{"formula": "hexagonal niobium disilicide(0001) surface", "case": "t_film = 6.6 Å", "xc": "PBEsol", "surface energy γ [J/m2]": 2.51}
{"formula": "As2 Ga1 In2 Sb1(010) surface", "sg": "Imm2", "case": "t_film = 12.9 Å", "xc": "PBEsol", "electron affinity χ [eV]": 4.05}
{"formula": "Si8C5Ge3", "sg": "P-4", "case": "N substituting for C (site 4 of 4), 1 in 10", "xc": "MACE-MPA-0 (machine-learned potential)", "substitution energy E_sub [eV]": -0.77}
{"formula": "ZnSiN2 (zinc silicon nitride)", "sg": "P3m1", "xc": "PET-OMat-S (machine-learned potential)", "arithmetic mean of the Voigt and Reuss shear moduli [GPa]": 89.94, "Young's modulus (Voigt–Reuss–Hill average) [GPa]": 227.6, "elastic stiffness c11 [GPa]": 291.2, "elastic stiffness c12 [GPa]": 109.7, "elastic stiffness c13 [GPa]": 75.29, "elastic stiffness c33 [GPa]": 352.2}
{"formula": "Si6 Ta2 W1(001) surface", "sg": "C222", "case": "t_film = 6.6 Å", "xc": "PBE", "density of states within about 0.2 eV of the Fermi energy [states/eV per atom]": 0.798}
{"formula": "L12 Pt3Mn(111) surface", "case": "t_film = 4.5 Å", "xc": "PET-OMat-S (machine-learned potential)", "surface energy γ [J/m2]": 1.57}
{"formula": "diamond cubic silicon(110) surface", "sg": "Fd-3m", "case": "H-terminated 9.6 Å slab", "xc": "PBE", "remark": "doubtful: it includes the strain energy of another functional's geometry", "γ (relative to bulk and molecular H2) [J/m2]": 0.144}
{"formula": "Fe (iron)", "sg": "Fm-3m", "case": "(001) surface, t_film = 3.6 Å", "xc": "PBEsol", "magnetization M [μB per atom]": 2.64}
{"formula": "TiTaSi4", "sg": "F222", "case": "Mo substituting for Ti, 1 in 6", "xc": "r2SCAN", "substitution energy E_sub [eV]": 0.76}
{"formula": "Al4Sb3P", "sg": "P-43m", "xc": "PBEsol0", "calculated electronic band gap [eV]": 2.16}
{"formula": "CsCl-type LaHg(110) surface", "sg": "Pm-3m", "case": "t_film = 13.8 Å", "xc": "PBE", "average distance from each atom to its closest neighbor [Å]": 3.317, "vertical distance between the film's topmost and bottommost nuclei [Å]": 10.91, "shortest interatomic distance [Å]": 3.265}
{"formula": "Au1 Co1 Se4(010) surface", "sg": "P21/c", "case": "t_film = 12.0 Å", "xc": "RPBE", "magnetization M [μB per atom]": 0.12}
{"formula": "Bi1 Sb1 Te3", "sg": "R3m", "case": "two-dimensional (2D) nanosheet, 1L", "xc": "RPBE+D3", "E_vac − E_VBM [eV]": 4.80}
{"formula": "hafnon (hafnium silicate)", "case": "(110) surface, t_film = 7.0 Å", "xc": "LDA", "electron affinity χ [eV]": 4.17}
{"formula": "Li2 Nb1 O6 Ta1", "sg": "R-3", "xc": "PBEsol", "calculated electronic band gap [eV]": 2.83}
{"formula": "Cl6 Pb1 Ti1", "sg": "R3", "case": "two-dimensional (2D) nanosheet, 2L", "xc": "PET-MAD-S 1.6+D3(BJ) (machine-learned potential)", "energy of cleavage [J/m2]": 0.19}